compound	space group	system	functional	remark	average electron effective mass [m_e]
RbAgTe	P-6m2	-	r²SCAN	-	0.10
ordered ZnPSe2.5S0.5	P1	-	r²SCAN+D3(BJ)	-	0.22
NaAg3TiS4	P-43m	-	GGA-PBEsol	-	0.62
beta-SrCN2	R-3m	at 4 GPa	LDA	-	0.57
Li2TeSeO6F2	Cm	-	rVV10	-	0.78
ordered Ba2AuAs0.5P0.5	P2/m	-	r²SCAN+D3(BJ)-ATM	doubtful	0.31
ordered Zr0.5Ti0.5Br4	P2	-	r²SCAN+D3(BJ)-ATM	doubtful	4.29
HgZn2Te3	C2	-	LDA	doubtful: the gap is so narrow that the bands may be inverted	0.20
LiGaC	F-43m	-	GGA-PBEsol	-	0.30
Cs3SeO4F	P-43m	-	mBJ	-	0.95
Mg3GeSe4	I-42m	-	LDA	-	0.53
NaLiMgTe2	I-4m2	-	r²SCAN	-	0.21
YLiSSe	Cmm2	-	r²SCAN+SOC	-	0.52
LuAsS2	Cm	-	LDA	-	0.40
ordered Mg0.5Hg0.5Se0.5Te0.5	R3m	-	r²SCAN	-	0.08
In3CuCl4	I-42m	-	HSE06	-	0.83
NaBiTe2	R3m	-	mTASK	-	0.23
ordered LiMg0.5Cd0.5As	P-4m2	-	MN15-L	-	0.31
InAl6P7	Imm2	-	GGA-PBEsol	doubtful	0.34
Mg6NPSb2	Fm-3m	-	r²SCAN	-	0.20
CsRb2Au3Sb2	R-3m	-	GGA-PBEsol	-	0.26
AlPO2S2	P1	-	GGA-PBEsol	-	0.83
CsMg4As3	P4/mmm	-	PBEsol+D3(BJ)	doubtful	0.32
SnGe4S2Te3	Cm	-	optB86b-vdW	-	0.14